Simulation summary

1. the reaction Ru(C2H5)Cp(CO)2* → Ru(C2H5)Cp(CO)* + CO* on Ru(0001) precovered with 10.1 O per nm², 1.59 nm² cell: r²SCAN+rVV10//rev-vdW-DF2 (remark: the same calculation in rev-vdW-DF2 missed its lab check on clean surfaces' barriers; any barrier to entering the layer is left out) apparent activation barrier, referenced to the gas-phase reactant -1.76 eV
2. reaction Rh(Me-amd)(CO)2* → Rh(Me-amd)(CO)* + CO* on Rh(111) precovered with 6.4 CH3 per nm², 1.57 nm² cell, Me-amd: N,N'-dimethylacetamidinate: optB88-vdW//rev-vdW-DF2 (remark: the same calculation in rev-vdW-DF2 missed its lab check on clean surfaces' barriers; the saddle has no imaginary mode on a rigid slab; any barrier to entering the layer is left out) apparent activation barrier, referenced to the gas-phase reactant -2.60 eV
3. Ni(iPr-amd)2* → Ni(CH₃CH(CH₂)NC(CH₃)NCH(CH₃)CH₃)(iPr-amd)* + H* on Al/Ni-terminated NiAl(110) with 3.0 C₂H₅ per nm² preadsorbed, 1.64 nm² cell, iPr-amd: N,N'-diisopropylacetamidinate: r²SCAN+rVV10//rev-vdW-DF2 (remark: the same calculation in rev-vdW-DF2 missed its lab check on clean surfaces' barriers; the surface itself rearranges; any barrier to entering the layer is left out) apparent activation barrier, referenced to the gas-phase reactant 0.14 eV
4. MoCl₅* → MoCl₄* + Cl* on Mo(110) precovered with 14.3 Al/nm², 1.12 nm² surface supercell: optB88-vdW//rev-vdW-DF2 (remark: the same calculation in rev-vdW-DF2 missed its lab check on clean surfaces' barriers) apparent activation barrier, referenced to the gas-phase reactant -4.20 eV
5. reaction Ir(EtCp)(CO)2* → Ir(CO)2* + (EtCp)* on Ir(111) precovered with 1.9 (EtCp) per nm², 1.61 nm² surface supercell: rev-vdW-DF2 (remark: this method missed its lab check on clean surfaces' barriers; the barrier may be too high, as the path starts above the reactants' lowest state) apparent activation barrier, referenced to the gas-phase reactant -2.25 eV, change in transition-state energy from the clean surface, with both energies relative to the gas 1.00 eV
6. reaction Sc(Me-amd)Cp2* → ScCp2* + Me-amd* on Al/Sc-terminated Al3Sc(111) precovered with 10.3 Sc per nm², 2.03 nm² cell, Me-amd: N,N'-dimethylacetamidinate: r²SCAN+rVV10//rev-vdW-DF2 (remark: the same calculation in rev-vdW-DF2 missed its lab check on clean surfaces' barriers; the barrier may be far too high, as the path may not begin at the reactant's lowest pose) apparent activation barrier, referenced to the gas-phase reactant -3.20 eV
7. H₂O* → OH* + H* on Al/Rh-terminated RhAl(110) with 3.0 preadsorbed AlCl per nm², 1.01 nm² surface supercell: RPBE//rev-vdW-DF2 (remark: the search may have missed a lower arrangement of the layer; any barrier to entering the layer is left out) apparent activation barrier, referenced to the gas-phase reactant 0.52 eV
8. reaction Co(iPr-dad)2* → Co(iPr-dad)* + iPr-dad* on Co/Si-terminated CoSi(100) precovered with 0.6 iPr-dad per nm², 1.56 nm² cell, iPr-dad: 1,4-diisopropyl-1,4-diazabutadiene: optB88-vdW//rev-vdW-DF2 (remark: the same calculation in rev-vdW-DF2 missed its lab check on clean surfaces' barriers; close to its periodic image, so may depend on the cell's size; a lower path may have been missed; any barrier to entering the layer is left out; only an estimate, as no saddle converged) apparent activation barrier, referenced to the gas-phase reactant -0.37 eV
9. reaction HCl* → Cl* + H* on Si-terminated TaSi₂(101̄2) precovered with 9.2 Cl per nm², 1.53 nm² surface supercell: r²SCAN+rVV10//rev-vdW-DF2 (remark: the same calculation in rev-vdW-DF2 missed its lab check on clean surfaces' barriers; the layer has a lower arrangement that the search missed; the surface itself rearranges; the layer rearranges into a higher form than its reference, and a lower one may exist; may include a further rebuilding of the surface; the layer is metastable) apparent activation barrier, referenced to the gas-phase reactant 1.02 eV, change in transition-state energy from the clean surface, with both energies relative to the gas 1.18 eV
10. SiH₂I₂* → SiHI₂* + H* on the Si-terminated NiSi₂(111) surface with 1.7 PF₃/nm² preadsorbed, 1.15 nm² surface supercell: r²SCAN+rVV10//rev-vdW-DF2 (remark: the same calculation in rev-vdW-DF2 missed its lab check on clean surfaces' barriers; any barrier to entering the layer is left out) apparent activation barrier, referenced to the gas-phase reactant -0.01 eV
11. reaction Cu(dmap)2* → Cu(dmap)* + dmap* on Al-terminated θ-CuAl2(001) precovered with 2.7 CH3CH(CH2)CH3 per nm², 1.83 nm² cell, dmap: 1-dimethylamino-2-propoxide: RPBE//rev-vdW-DF2 (remark: the surface itself rearranges; the layer rearranges into a higher form than its reference, and a lower one may exist; the search may have missed a lower arrangement of the layer; any barrier to entering the layer is left out; the top lies below the separated reactants or products) apparent activation barrier, referenced to the gas-phase reactant 0.00 eV
12. Si₃H₈* → SiH₃SiH₂* + SiH₃* on silicon-terminated C54-TiSi₂(111) with 10.3 preadsorbed CH₃/nm², 1.36 nm² surface supercell: r²SCAN+rVV10//rev-vdW-DF2 (remark: the same calculation in rev-vdW-DF2 missed its lab check on clean surfaces' barriers; the layer has a lower arrangement that the search missed; the surface itself rearranges; may include a further rebuilding of the surface; only an estimate, as no saddle converged) apparent activation barrier, referenced to the gas-phase reactant 2.70 eV